Calculated properties

* amorphous In-Ga oxide (In:Ga = 2:1), defect-free, quenched sample 5: HSE06 ΔSCF on r²SCAN geometries (remark: such values missed their lab check; a learned potential made the glass) change in the mean binding-energy difference O 1s less In 3d (relative to crystalline In2O3) -0.02 eV, change in the mean binding-energy difference O 1s less Ga 2p (relative to crystalline β-Ga2O3) -0.44 eV